Within DFT-r2SCAN, Bi3CuS5 in C2/m is found to have a formation energy relative to the convex hull of 40 meV/atom, a crystal binding energy relative to isolated atoms of 3.19 eV per atom, a ρ of 6.47 g/cm³ and an E_form (SOC) of -0.258 eV per atom.
anti-Ruddlesden-Popper Ca4Sb2O in I4/mmm, tetragonal was studied in r2SCAN+rVV10, where its n(Sb 5s) per atom summed over filled states equals 1.8, its normalized first moment of the occupied Sb 5s projected density of states about the VBM equals -8.38 eV, its n(Sb 5p) per atom summed over filled states equals 5.0, its normalized first moment of the occupied Sb 5p projected density of states about the VBM equals -1.46 eV, its n(O 2p) per atom summed over filled states equals 5.4 and its normalized first moment of the occupied O 2p projected density of states about the VBM equals -3.81 eV.